Simulation summary

According to r²SCAN+rVV10, InBS3 (P-1) has a magnetization M of 0.00 μ_B/atom.

According to DFT (r2SCAN), titanium nickel germanide (Ti2NiGe2) (P2_1/m) has a magnetization M of 0.00 μ_B/atom.

According to r²SCAN+rVV10, lanthanum nickel telluride (La2Ni2Te5) (C2) (remark: the magnetic order is undecided) has a magnetization M of 0.01 μ_B/atom.

According to DFT (r2SCAN), ThFe (I41/amd) has a magnetization M of 0.00 μ_B/atom.

At the DFT (r2SCAN) level, Al(N3)3 (R-3m) shows a magnetization M of 0.00 μ_B/atom.

According to DFT (r2SCAN), yttrium copper magnesium oxide (YCuMgO3) (R3m) has a magnetization M of 0.00 μ_B/atom.

According to DFT (r2SCAN), molybdenum chromium boride (MoCrB4) (R-3m) has a magnetization M of 0.00 μ_B/atom.

According to r²SCAN+rVV10, osmium titanium germanide (Os2TiGe) (Fm-3m) has a magnetization M of 0.00 μ_B/atom.